DFT results

Task: estimate the DFT-r2SCAN result for a Ni5MnGe3(0001) slab (#193).
Answer: surface energy 1.34 J/m²

Q: What does DFT-r2SCAN give for an In4PdRh3(101) slab (#139)?
A: The surface energy is 1.06 J/m².

Task: estimate the DFT-r2SCAN result for an AlSiCN(11-20) slab (#156).
Answer: surface energy 2.66 J/m²

Q: What does DFT-r2SCAN give for an Ir4Zr3(14-50) slab (#148)?
A: The surface energy is 1.83 J/m².

Q: What does DFT-r2SCAN give for a Hf4MgN2S4(11-2) slab (#10)?
A: The surface energy is 0.81 J/m².

Q: What does DFT (LDA) give for the (110) surface of Ir3Sn7 (Im-3m)?
A: The surface energy is 1.05 J/m².

Q: What does DFT-r2SCAN give for a SnZr4B2N2(10-11) slab (#186)?
A: The surface energy is 2.09 J/m².

Q: What does DFT-r2SCAN give for an InZn7Mg6Te7Se7(010) slab (#1)?
A: The surface energy is 0.46 J/m².

Task: estimate the r²SCAN+rVV10 result for an In2BiO3F3(010) slab (#13).
Answer: surface energy 0.42 J/m²

Task: estimate the r²SCAN+rVV10 result for a Sn2CuAs3(110) slab (#9).
Answer: surface energy 0.78 J/m²

Task: estimate the r²SCAN+rVV10 result for a La2O7C2(110) slab (#84).
Answer: surface energy 0.39 J/m²

Q: What does DFT-r2SCAN give for a TaLiN2(0001) slab (#166)?
A: The surface energy is 0.87 J/m².

Task: estimate the r²SCAN+rVV10 result for an InTlSe2(10-12) slab (#194).
Answer: surface energy 0.43 J/m²

Task: estimate the DFT-r2SCAN result for the (001) surface of CsSc4SnO2Te2 (P4/mmm).
Answer: surface energy 0.26 J/m²

Q: What does DFT-r2SCAN give for a NiCo2(101) slab (#71)?
A: The surface energy is 2.22 J/m².

Task: estimate the DFT-r2SCAN result for a Pt3Fe13(111) slab (#38).
Answer: surface energy 2.26 J/m²

Q: What does r²SCAN+rVV10 give for the (201) surface of BaRh2Se4 (Pmmn)?
A: The surface energy is 0.79 J/m².

Task: estimate the r²SCAN+rVV10 result for the (310) surface of MgCd2Se2S (Cmc21).
Answer: surface energy 0.51 J/m²

Task: estimate the r²SCAN+rVV10 result for an AgLaSb2(102) slab (#129).
Answer: surface energy 0.91 J/m²

Q: What does DFT-r2SCAN give for an AlRu6Ti3Si2(101) slab (#12)?
A: The surface energy is 2.63 J/m².

Q: What does DFT-r2SCAN give for a V6Mg4Ca5O24(001) slab (#98)?
A: The surface energy is 0.98 J/m².

Q: What does DFT-r2SCAN give for the (210) surface of MnCoSi2 (P21)?
A: The surface energy is 1.92 J/m².

Task: estimate the DFT-r2SCAN result for a Bi2SiO5(310) slab (#36).
Answer: surface energy 0.68 J/m²

Q: What does r²SCAN+rVV10 give for a NiCs2Te2(111) slab (#65) (no spin)?
A: The surface energy is 0.41 J/m².

Q: What does DFT-r2SCAN give for the (11-1) surface of PrCoSn2 (P21/m)?
A: The surface energy is 0.88 J/m².

Task: estimate the r²SCAN+rVV10 result for a half-Heusler CdLiP(111) slab (#216) (remark: may be polar).
Answer: surface energy 0.77 J/m²

Task: estimate the DFT-r2SCAN result for the (10-12) surface of Y4CuAu3Si4 (P63/mmc).
Answer: surface energy 1.43 J/m²

Task: estimate the DFT-r2SCAN result for a GeS2(110) slab (#122).
Answer: surface energy 0.05 J/m²

Q: What does r²SCAN+rVV10 give for the (110) surface of BaSrPdTiO6 (F-43m)?
A: The surface energy is 1.52 J/m².

Q: What does r²SCAN+rVV10 give for an AcSCl(211) slab (#216)?
A: The surface energy is 0.74 J/m².

Q: What does DFT-r2SCAN give for an Al13Zr5Ge2(110) slab (#87)?
A: The surface energy is 1.71 J/m².

Q: What does DFT-r2SCAN give for a GaCoNb4(100) slab (#124) (no spin)?
A: The surface energy is 2.46 J/m².